Computed values

At the HSE03 level, InPdTi4C2 (P-6m2, #187) (using the Ti4CuInC2 cell parameters) shows a mean density of states in a window of roughly ±0.2 eV centred on EF of 0.574 states/eV per atom. According to HSE, V2ZrC (P63/mmc, #194) has a ΔEf of -0.29 eV atom⁻¹. According to r²SCAN, MoLa6O12 (R-3, #148) (P = 6 GPa) has a volume per atom of 15.3 Å³/atom. At the PET-MAD-S 1.6 (machine-learned potential) level, NbZr3CN3 (Amm2, #38) (remark: without LO-TO splitting) shows a maximum zone-center phonon frequency (no LO-TO splitting) of 601 cm^-1. At the HSE level, ZnCd3Mg2O6 (C2, #5) shows a mean Mg–neighbor distance (4 nearest neighbors) of 1.983 Å and a mean Cd–neighbor distance (4 nearest neighbors) of 2.187 Å. According to PET-OMat-S (machine-learned potential), ScRbTe2 (R-3m, #166) has a lowest zone-center optical phonon frequency (negative if imaginary) of 62.21 cm^-1. According to MACE-MPA-0+D3(BJ) (machine-learned potential), Ca2SrO3 (Immm, #71) has a bulk modulus B of 88 GPa. At the r²SCAN level, VTi2GeSi5 (C2, #5) shows an average of the 10 shortest interatomic distances from the V site of 2.643 Å. At the GW (G0W0 from r2SCAN) level, AuKS (Cmcm, #63) shows a calculated energy band gap of 3.31 eV. At the r²SCAN level, TiGeAs (I4mm, #107) shows a lowest zone-center optical phonon frequency (negative if imaginary) of 125.8 cm^-1. At the OFR2 level, TiIrCoIn (F-43m) (on the lattice of ScIrCoIn) shows a calculated energy band gap of 0.00 eV. At the GGA-PBEsol level, ZnPtSr2 (Amm2, #38) shows a lowest zone-center optical phonon frequency (negative if imaginary) of 76.32 cm^-1, an electron-phonon coupling strength λ of 0.237 and an electron mean free path λ (300 K) of 10.29 nm. At the PET-OMat-S (machine-learned potential) level, K2NiF6 (Fm-3m) shows a volume per atom of 15.6 Å³/atom. At the GGA-PBEsol level, BaSrNiGa (R3m) (at 2 GPa) shows a lowest zone-center optical phonon frequency (negative if imaginary) of 56.80 cm^-1. According to GGA-PBEsol, InB4N2As3 (R3m, #160) has a volume per atom of 12.2 Å³/atom. According to r²SCAN, PtCu2Al4 (Cmmm) has a θD from the mean sound velocity of 449.3 K. At the r²SCAN level, HfBa2S2Se2 (I4/mmm, #139) (-1.2% (001) biaxial strain) (remark: without LO-TO splitting) shows a maximum zone-center phonon frequency (no LO-TO splitting) of 369 cm^-1. According to HSE, ordered In0.25Ga0.5Al0.25As (Amm2, #38) has a lowest zone-center optical phonon frequency (negative if imaginary) of 52.13 cm^-1. According to HSEsol, Cd2SSe (R3m) (+1.5% biaxial strain in the (0001) plane) has a calculated lowest direct bandgap of 1.492 eV. According to r2SCAN+D3(BJ)+SOC, Ta2GaTiC4 (P2/m, #10) has a calculated energy band gap of 0.00 eV. At the r2SCAN+D3(BJ)-ATM level, SnCu2Br6 (R-3, #148) shows a volume per atom of 27.3 Å³/atom. At the LDA level, CuNiRhTi (Pmmm, #47) (using the HfRhNiCu cell parameters) shows a mean density of states in a window of roughly ±0.2 eV centred on EF of 0.380 states/eV per atom, a mean magnitude of the group velocity on the Fermi surface of 2.426 10⁵ m/s and a largest on-site spin moment of 0.000 Bohr magnetons. At the HSE level, MoPt (Pmma) (+0.5% uniaxial strain along [001]) shows a volume per atom of 14.9 Å³/atom. At the DSH level, Pb3BaS4 (Cmmm, #65) (uniaxial strain ε = +1.6% along [010]) shows a calculated energy band gap of 1.51 eV.